SevenNet-0 (machine-learned potential) run on MgVN2 (R-3m), (10-10) surface, 5.0 Å film finished: surface energy σ = 1.46 J/m^2
vdW-DF3-opt1 run on orthorhombic CuZn2Al (Pmmn, No. 59), (100) facet, slab thickness = 8.6 Å (remark: doubtful: it includes the strain energy of another functional's geometry) finished: surface energy σ = 0.91 J/m^2
PET-OMat-S (machine-learned potential) run on ScHf4Rh5 (P4/mmm), (110) surface, 4.6 Å film finished: surface energy σ = 1.40 J/m^2
DFT (LDA) run on Au3O4 (P21/c), (001) surface, 8.1 Å film (remark: doubtful: it includes the strain energy of another functional's geometry) finished: surface energy σ = 1.63 J/m^2
DFT-HSE06 run on monoclinic Sn5BiSe6 (C2/m, No. 12), (010) facet, slab thickness = 6.2 Å (remark: doubtful: it includes the strain energy of another functional's geometry) finished: surface energy σ = 0.39 J/m^2
DFT (LDA) run on orthorhombic Cd2SeTe (Pmn21, No. 31), (010) facet, slab thickness = 8.9 Å (remark: doubtful: it includes the strain energy of another functional's geometry) finished: surface energy σ = 0.35 J/m^2
SOGGA run on Ca3La4 (I4/mmm), (101) surface, 11.1 Å film (remark: doubtful: it includes the strain energy of another functional's geometry) finished: surface energy σ = 0.79 J/m^2
DFT-PBEsol run on tetragonal FeNi6 (I4/mmm, No. 139), (100) facet, slab thickness = 3.7 Å finished: surface energy σ = 2.72 J/m^2